ZnGeO3 in P63/mmc, temperature: 300; Boltzmann equation in PET-MAD, on a structure that the potential relaxed and DFT didn't; Tr(κL)/3 at room temperature (BTE, ML interatomic potential) 4.42 W/(m·K); largest eigenvalue of the κl tensor at room temperature (MLIP + BTE) 5.35 W/(m·K); phonon thermal conductivity κph in the direction where it is lowest, from the Boltzmann equation with an ML potential at room temperature 3.96 W/(m·K); κL anisotropy (max/min) at room temperature from the phonon BTE with an ML potential 1.35; direction-averaged LTC in the isotopically pure limit at room temperature (MLP-based phonon BTE) 4.47 W/(m·K); average phonon linewidth as a percentage of frequency at room temperature from a BTE calculation with a machine learning potential (MLP) 4.64 %
La1 O6 Ta3 in P6_322, hexagonal, gap: HSE06, wavelength: 589, thickness: 500; DFT-r2SCAN; theoretical Kane energy parameter of the lowest vertical band-to-band transition 0.03 eV
Pd1 Sn4 in Ccce, orthorhombic; DFT-r2SCAN; energy relative to competing phases 55 meV atom⁻¹; DOS(EF) 0.32 per eV per atom
Ga2SiPo in I-42d; r2SCAN+rVV10; theoretical VBM–CBM gap 0.6 eV
Cl3 Er1 in C2/m, monoclinic; r2SCAN+rVV10; mean refractive index change per unit pressure 48.74 10⁻³ per GPa; maximum acousto-optical figure of merit n⁶p²/(ρv³) for longitudinal sound waves 50.47 10⁻¹⁵ s³/kg; maximum n⁷p²/(ρv) for Brillouin scattering 339.1 10⁻⁹ m² s/kg
Cs2 Ni1 Te2 in Pnnm, orthorhombic; r2SCAN+rVV10; cell volume per atom 37 A^3/atom
Ca3 O8 Ta2 in I4_1/a, tetragonal; DFT-r2SCAN; bulk modulus K 130 GPa
N8 Nb1 Zr7 in Fm-3m, cubic; DFT-r2SCAN; cell volume per atom 12 A^3/atom
Al5 Sb3 Te3(100) surface in Pmm2, orthorhombic; r2SCAN+rVV10; surface energy σ 0.6 J/m²
Ba1 Ca1 S4 Se1 Sn1 Sr2 in Pmn2_1, orthorhombic; r2SCAN+rVV10; magnetic moment per atom 0.0 μB per atom
TlSe-type In0.5Ga0.5Te; DFT-r2SCAN; magnetic moment per atom 0.0 μB per atom
Ru2 Te2 Ti1 Zr1 in P-4m2, tetragonal; DFT-r2SCAN; magnetic moment per atom 0.0 μB per atom
Ag1 O3 W1 in Pm-3m, cubic; DFT-r2SCAN; transparency bandwidth above the lowest plasmon energy 0.66 eV; width of the hyperbolic energy window 0.00 eV; chroma C* 70; L* 64; red–green coordinate a* 38; b* color value (+ yellow, − blue) 58
Cu3 In1 in Fm-3m, cubic, start: r²SCAN; G0W0@r2SCAN; hot-electron lifetime at 2 eV (G0W0) 24.5 fs; inelastic mean free path (IMFP) of 2 eV electrons from G₀W₀ 31.1 nm; G0W0 quasiparticle lifetime of holes 2 eV below the Fermi level 23.6 fs; G0W0 hole inelastic mean free path at 2 eV 10.5 nm; inelastic mean free path (IMFP) of 5 eV electrons from G₀W₀ 6.1 nm
Po1 Sn1 in P6_3/mmc, hexagonal; DFT-HSE06; theoretical VBM–CBM gap 0.0 eV
Cd1 Cs6 Pb6 Tl6(11-20) surface in R-3, rhombohedral; DFT-r2SCAN; ionisation energy 1.9 eV
Ca3 Hg3 Sb4 in I-43d, cubic, temperature: 300, bands: hse06, carriers: electrons, doping: 19; AMSET without the carriers' screening of phonons (r2SCAN's bands fitted to HSE06's, with spin-orbit coupling); AMSET thermopower at n = 10¹⁹ cm⁻³ and T = 300 K -212 μV/K; (S²σ)_max (n-type, T = 300 K, AMSET) 37.0 μW/(cm K²); n-type PF_max at room temperature (AMSET, best axis) 37.0 μW/(cm K²); n-type power factor anisotropy at room temperature (AMSET, best-axis peak over worst-axis value at the same doping) 1.0; maximum n-type thermoelectric figure of merit at room temperature for an assumed κL 0.67
YBO3 in R-3c, temperature: 300; Boltzmann equation in PET-MAD, on a structure that the potential relaxed and DFT didn't; fractional contribution of the wave-like channel to κph at room temperature from the BTE using a machine-learning potential (MLP) 5.46 %; 4-phonon scattering normalised by total scattering for heat-transporting modes at room temperature (phonon Boltzmann equation, MLFF) 7.3 %; phonon mean free path at which the normalized cumulative κL reaches 0.5 (BTE with an MLFF, T = 300 K) 15.3 nm; lattice thermal conductivity κa at room temperature (Boltzmann transport, ML potential) 6.70 W/(m·K); κ_lat along the b axis at room temperature from the phonon Boltzmann equation with a machine-learned potential 6.70 W/(m·K); c-axis lattice thermal conductivity at room temperature from the Boltzmann transport equation with a machine-learned potential 7.31 W/(m·K)
Ba1 Er2 O5 Pt1 in Pnma, orthorhombic, temperature: 300; DFT-r2SCAN; lattice thermal conductivity along the most conductive direction at room temperature (BTE, r2SCAN) 2.02 W/(m·K); isotope-pure κph at room temperature, averaged over directions (BTE, r2SCAN) 1.74 W/(m·K); proportion of heat-carrying phonon scattering due to four-phonon interactions in an r2SCAN BTE calculation at room temperature 13.0 %; phonon mean free path at which the normalized cumulative κL reaches 0.5 (BTE with r2SCAN, T = 300 K) 6.8 nm; BTE-calculated LTC along the a axis at room temperature using r2SCAN 1.70 W/(m·K); κ_lat,b (300 K, BTE, r2SCAN) 2.02 W/(m·K)
Ba1 O7 Sn1 V2 in Pc, monoclinic; r2SCAN+rVV10; enthalpy of formation -2.6 eV/atom
orthorhombic MgGeN2; DD-r2SCANH with spin-orbit coupling; DD-r²SCANH direct–fundamental gap difference Eg,dir − Eg 0.00 eV
Al6 Hf1 Ta1(001) surface in P4/mmm, tetragonal; DFT-r2SCAN; surface energy σ 2.1 J/m²
Ag1 Au1 K2 S2 in C2/m, monoclinic; r2SCANh; theoretical minimum direct energy gap 3.40 eV; theoretical electronic band gap Eg with SOC included 2.99 eV; ρ 4.60 g cm⁻³; energy relative to competing phases 2 meV atom⁻¹
Na2CuAsS4 in I-4; r2SCAN+rVV10; enthalpy of formation -0.7 eV/atom
Pt1 S1 Si1 in P2_13, cubic; r2SCAN+rVV10; Debye velocity vD 3.63 km s⁻¹; highest acoustic velocity v_max over all propagation directions 6.20 km s⁻¹; minimum acoustic velocity v_min over all propagation directions 2.96 km s⁻¹; polycrystalline specific acoustic impedance ρv_L 50.3 MRayl; minimum lattice thermal conductivity at room temperature (Cahill model) 0.94 W/(m·K)
Cd1 Cu1 Lu1 Te4 Zn1 in R3m, rhombohedral; r2SCAN+rVV10; ρ 6.63 g cm⁻³; energy relative to competing phases 44 meV atom⁻¹; E_coh 3.43 eV/atom
cristobalite-like BPO4, temperature: 300; DFT-HSE06; maximum directional lattice thermal conductivity κ_lat at room temperature (BTE with HSE06 force constants) 51.06 W/(m·K); direction-averaged LTC in the isotopically pure limit at room temperature (phonon BTE at the HSE06 level) 48.55 W/(m·K); HSE06-BTE ratio of four-phonon to total scattering for heat-conducting modes at room temperature 11.7 %; HSE06 BTE mean free path Λ50 at 50% thermal conductivity accumulation at room temperature 44.6 nm; a-axis lattice thermal conductivity at room temperature (BTE, HSE06) 51.06 W/(m·K); lattice contribution to the thermal conductivity along b at room temperature (Boltzmann transport, HSE06 hybrid functional) 51.06 W/(m·K)
TiWB4 in Immm; DFT-r2SCAN; 58.4 nm reflectivity calculated with time-dependent DFT 41.1 %; 30.4 nm reflectivity calculated with time-dependent DFT 0.65 %; inverse absorption coefficient α⁻¹ at 58.4 nm from time-dependent density functional theory 6.7 nm; inverse absorption coefficient α⁻¹ at 30.4 nm from time-dependent density functional theory 16.4 nm
MgNb6O16 in P1; DFT-PBEsol; cell volume per atom 12 A^3/atom
K2Mg3Te4 in Pm; r2SCAN+rVV10; bulk modulus K 21 GPa
Cu3 Gd2 Mn2 Ni5(010) surface in Cmcm, orthorhombic; DFT-r2SCAN; surface energy σ 1.7 J/m²
cubic TiC(100) surface; DFT-r2SCAN; workfunction 4.6 eV; vs experimental value: work function 3.8 eV ((100) face)